First-principles data

bare Mo(110), surface Mo atom (bonded to 10 Mo, and to C of the adsorbate; level with the adsorbate-free surface's top heavy atom; one of 3 alike) beside the adsorbed product of the step NMe2* → NMe* + CH3* (earlier: NMe2 is adsorbed alone), coverage 0.89 per nm²; RPBE ΔSCF on r2SCAN+rVV10 geometries (remark: its lab check passed, but had no case like this; the product may have lower forms); binding energy of the Mo 3d5/2 photoemission line (zero at the Fermi level, calibrated using one measured line): 227.73 eV; Mo 3d5/2 binding energy shift relative to the substrate peak: -0.16 eV